DFT results

ordered HfSn0.5Ge0.5O4 (Immm, orthorhombic) was studied in DFT-PBEsol, where its hole eff. mass (directional harmonic avg.) equals 1.648 m0.
Within DFT-r2SCAN, ordered In0.5Al0.5As (Cm, monoclinic) is found to have a hole eff. mass (directional harmonic avg.) of 0.210 m0.
Within DFT-PBE, Ba3HfO5 (I4/mcm, tetragonal) (remark: doubtful) is found to have a hole eff. mass (directional harmonic avg.) of 1.226 m0.
ordered Cd0.25Zn0.75Se0.125S0.625Te0.25 (Cmm2, orthorhombic) was studied in DFT-PBE (remark: doubtful), where its hole eff. mass (directional harmonic avg.) equals 0.260 m0.
SrPbZrTiO6 (Pmm2, orthorhombic) was studied in DFT-PBE, where its hole eff. mass (directional harmonic avg.) equals 0.574 m0 and its largest normal-mode wavenumber at the simulation cell's Brillouin-zone center equals 755.7 cm^-1.
Within PBE+D4, ordered Na0.5Li0.5Ag4Cl5 (P-1, triclinic) (remark: doubtful) is found to have a hole eff. mass (directional harmonic avg.) of 1.254 m0.
ScZnAlO4 (R3m, rhombohedral) was studied in DFT-PBEsol (remark: doubtful), where its hole eff. mass (directional harmonic avg.) equals 1.758 m0.
Within DFT-PBE, Al2AsSb (P3m1) (remark: doubtful: the gap is so narrow that the bands may be inverted) is found to have a hole eff. mass (directional harmonic avg.) of 0.201 m0.
beta-zirconium nitride chloride was studied in LDA (VWN), where its hole eff. mass (directional harmonic avg.) equals 0.893 m0.
ordered Sc0.25In0.25Al0.5N (R-3m, rhombohedral) was studied in rev-vdW-DF2, where its hole eff. mass (directional harmonic avg.) equals 0.682 m0.
ordered CsBr0.5Cl0.5 (Fm-3m, cubic) was studied in DFT-PBEsol, where its hole eff. mass (directional harmonic avg.) equals 1.150 m0, its isotropic shear modulus μ (Hill approximation) equals 9.23 GPa, its E_Hill equals 23.45 GPa, its largest normal-mode wavenumber at the simulation cell's Brillouin-zone center equals 95.10 cm^-1, its ΔE_mix vs. Pm-3m CsBr and Pm-3m CsCl equals 7.824 meV atom⁻¹ and its polycrystalline Poisson's ratio ν (Hill average) equals 0.271.
A two-dimensional (2D) nanosheet of ordered W0.5Mo0.5O3 (Pm, monoclinic) (number of layers: 2) was studied in DFT-PBE, where its hole eff. mass (directional harmonic avg.) equals 1.192 m0.